{"formula": "SnGeO4", "sg": "I41md", "case": "+1.5% biaxial strain in the (001) plane", "xc": "revPBE+D3", "hole mass (harmonic mean over directions) [m_e]": 1.503, "energy relative to the unstrained cell [meV/atom]": 3.944, "mean in-plane stress, positive in tension [GPa]": 3.566}
{"formula": "cubic Pb2YNbO6", "sg": "Fm-3m", "xc": "SCAN", "remark": "doubtful", "hole mass (harmonic mean over directions) [m_e]": 1.712}
{"formula": "tetragonal TiWO5", "sg": "I4mm", "xc": "LDA+U", "remark": "doubtful", "hole mass (harmonic mean over directions) [m_e]": 1.450}
{"formula": "TaNb2VO10", "sg": "Pm", "xc": "PBE+D3(BJ)", "remark": "doubtful", "hole mass (harmonic mean over directions) [m_e]": 2.208}
{"formula": "orthorhombic PbO", "sg": "Pmn21", "case": "constrained to the SnO lattice", "xc": "PBE", "hole mass (harmonic mean over directions) [m_e]": 2.409}
{"formula": "wurtzite MgO", "case": "(11-20)-plane biaxial strain: +3%", "xc": "r²SCAN", "hole mass (harmonic mean over directions) [m_e]": 1.112}
{"formula": "monoclinic ordered Zr0.5Hf0.5O2", "sg": "C2", "xc": "PBEsol", "remark": "doubtful", "hole mass (harmonic mean over directions) [m_e]": 1.761}
{"formula": "cubic ordered PbZr0.5Ti0.5O3", "sg": "Fm-3m", "xc": "PBE+U", "hole mass (harmonic mean over directions) [m_e]": 0.481}
{"formula": "monoclinic ordered Si0.5Ge2.5N4", "sg": "Pm", "case": "under uniaxial strain of -1% in the [010] direction", "xc": "PBEsol", "remark": "doubtful", "hole mass (harmonic mean over directions) [m_e]": 3.759}
{"formula": "orthorhombic Ba3ZrTi2O9", "sg": "Amm2", "case": "(001)-plane biaxial strain: +1%", "xc": "r²SCAN", "remark": "doubtful", "hole mass (harmonic mean over directions) [m_e]": 1.468}
{"formula": "trigonal MgAl2SiO6", "sg": "P-3m1", "xc": "optB88-vdW", "hole mass (harmonic mean over directions) [m_e]": 1.300}
{"formula": "Sc5AlN6", "sg": "C2/m", "case": "-0.5% uniaxial strain along [100]", "xc": "PBE", "remark": "doubtful: the gap is so narrow that the bands may be inverted", "hole mass (harmonic mean over directions) [m_e]": 0.340}